First-principles data

crystal & case & method & remark & electromechanical coupling kt² [%] \\
\hline
wurtzite ZnO with Ca on 25% of the cation sites & (0001) film at +2% biaxial strain, one quasi-random Zn36Ca12O48 cell & DFT (LDA) & not checked against measurements & 23.0 \\
strontium- and hafnium-codoped wurtzite AlN, with 12.5% and 12.5% of cation sites occupied, respectively & stress-free, one quasi-random Al36Sr6Hf6N48 cell & DFT-r2SCAN & the same calculation in r2SCAN+rVV10 missed its lab check & 5.7 \\
sodium- and yttrium-codoped wurtzite ZnO, with 16.7% and 16.7% of cation sites occupied, respectively & stress-free, one quasi-random Zn32Na8Y8O48 cell & r²SCAN+rVV10 & not checked against measurements; functionals disagree widely & 14.4 \\